First-principles data

Co2PtPd in No. 123, +0.5% uniaxial strain along [001]; DFT (PBEsol); magnetic moment: 1.11 μ_B/atom
MnIrCoSn in No. 216, +2% uniaxial strain along [110], other dimensions held; r2SCAN meta-GGA; magnetic moment: 1.27 μ_B/atom